{"compound": "Ga dangling bond (backed by three As) with added Cl near the interface of Al2O3 on In0.5Ga0.5As(110)", "system": "0.8-Å depth in In0.5Ga0.5As relative to interface 2, where the lower (110) face of In0.5Ga0.5As meets Al2O3", "method": "HISS", "remark": "one site in one model; the site was built around H, so may be tight; a lower structure may be missing; the passivant also bonds to other atoms; includes a wider rearrangement of the stack; not checked against measurements", "E_b(Cl) at constant q = 0 (vs. free Cl atom, E_b > 0 means bound) [eV]": 4.78, "E_bind(Cl) (relative to the isolated atom, ε_F at the VBM of In0.5Ga0.5As, positive if exothermic) [eV]": 3.35, "energy released on binding a free Cl atom with the Fermi level in the middle of the In0.5Ga0.5As band gap [eV]": 3.77, "binding energy with respect to free atomic chlorine for a Fermi level at the In0.5Ga0.5As conduction-band edge (positive means favourable) [eV]": 4.18}
{"compound": "elementary step Al(CH3O)Cl* + * → AlCl* + CH3O* on Al-terminated Al3Ta(110)", "method": "rev-vdW-DF2", "remark": "this method missed its lab check; the saddle has no imaginary mode on a rigid slab", "activation energy from the adsorbed reactant [eV]": 0.77}
{"compound": "amorphous multicomponent oxide with In, Ga and Zn cations in a mole ratio of 1:1:4", "system": "O atom (bonded to 1 In, 1 Ga and 1 Zn; 2.98 Å from the defect) at an O vacancy holding one H (charge -1; as H on metal; the missing O was bonded to 1 Ga and 2 Zn; nearest metals Ga at 1.9 Å, Zn at 2.0 Å, Zn at 2.5 Å, Zn at 3.5 Å and Zn at 3.6 Å)", "method": "LAK on r2SCAN geometries", "remark": "such values missed their lab check; a learned potential made the glass; metals trap two of the electrons, and in HSE06 such forms are almost never as stable as charge +1; includes a lasting rearrangement of the glass", "C_Q (e²qQ/h) of ¹⁷O [MHz]": -3.86}
{"compound": "SnO2 (P42/mnm) with a substitutional bromine concentration of 1.1×10²¹ cm⁻³ (2.08% of the oxygen positions)", "system": "periodic array of neutral dopants, at the undoped r2SCAN lattice, site symmetry m, no spin-orbit coupling", "method": "TASK on r2SCAN geometries", "remark": "not checked against measurements; another form is close in energy, and other methods may prefer it", "free electrons per dopant": 1}
{"compound": "CH3C(CH)CH* → CH3CCH* + CH* on Al/Rh-terminated RhAl(110)", "method": "rev-vdW-DF2", "remark": "this method missed its lab check; the saddle has no imaginary mode on a rigid slab; the barrier may be too low, as DFT didn't follow the whole path", "activation energy from the adsorbed reactant [eV]": 1.21}
{"compound": "clean Ru(0001)", "system": "reaction [C5H6O2]H* + HfCp(NMe2)3 → [C5H6O2]Hf(C5H5)(NMe2)2* + HNMe2 (HfCp(NMe2)3 = (cyclopentadienyl)tris(dimethylamido)hafnium) at a full inhibitor layer of acetylacetone (enol) (bound by Hacac → C5H7O2* + ½ H2; 2.5 per nm²), less one molecule per cell,, at a gas pressure of 10 Pa, in a 1.57 nm² simulation cell", "method": "transition-state theory on rev-vdW-DF2//r2SCAN+rVV10", "remark": "not checked against measurements; with estimated vibrations", "Arrhenius activation energy of the surface reaction starting from the adsorbed state at 250 °C [eV]": 0.10, "log10 k_fwd (k_fwd in s⁻¹, adsorbed reactant) at 250 °C": 7.4, "log10 k_r (reverse reaction, k_r in s⁻¹) at 250 °C": 8.5, "log10 γ (γ = reaction probability per collision) at 250 °C": -3.7}
{"compound": "Si–N bond cleavage by aqueous HF2⁻ in the silicon nitride cluster model Si(NH2)F2-N(SiH3)2", "system": "3 additional explicit H₂O, etchant at 1 mol L⁻¹, associative reaction path", "method": "LC-ωPBE-D3(BJ)/SMD//B3LYP-D4", "remark": "this method missed its lab check", "ΔG(INT3, adduct) vs. separated reactants at 25 °C [kJ mol⁻¹]": -38.3, "ΔG‡ of TS4 (H transfer) measured from the separated reactants at 25 °C [kJ mol⁻¹]": -6.4, "free energy of the adduct INT4 relative to the isolated reactants at 25 °C [kJ mol⁻¹]": -40.3, "Gibbs free energy of the fifth transition state (2 H transfers) relative to the separated reactants at 25 °C [kJ mol⁻¹]": -11.3, "ΔG(INT5, adduct) at 25 °C relative to separated reactants [kJ mol⁻¹]": -37.5, "free energy of the sixth transition state (Si-N bond breaking) relative to the isolated reactants at 25 °C [kJ mol⁻¹]": -18.0}
{"compound": "bcc-W(110)/Ti2ON/bcc-W(110) with a roughly 10 Å melt-quenched Ti2ON layer", "system": "lowest-energy of 3 small samples, layers listed bottom to top, close-packed rows parallel", "method": "LDA + Landauer transport", "remark": "the same calculation in r2SCAN missed its lab check on sharp joins of pure metals; a learned potential made the glass; the film has reacted with the leads; its magnetic state is unsure", "area-normalized resistance [fΩ m²]": 4.96, "mean electron reflectance [%]": 82.1, "Landauer–Büttiker conductance per unit area [×10¹⁵ S/m²]": 0.1655}